At the r2SCAN+rVV10 level, Sn-119 Moessbauer spectrometry of Ba3Sn2Sb4 (C2/m) shows an isomeric shift of Sn referred to CaSnO3 or SnO2 of 2.87 mm/s, a ΔEQ(Sn) of 0.69 mm/s, a Sn-site Vzz of -8.22 ×10²¹ V/m² and an EFG asymmetry parameter η at the Sn site of 0.25.